Calculated properties

The band of the O-H stretch of OH bonded to Al (one mode per cell) at the reacting site before the step O-H* + SiMe3(NMe2) → O-SiMe3* + HNMe2 on a-Al2O3 (7.2 OH/nm²) (1.1 nm² supercell) was studied in PBEsol (remark: such values missed their lab check in r2SCAN+rVV10; one small patch, and a learned potential made the glass), where its harmonic frequency equals 3791 cm^-1.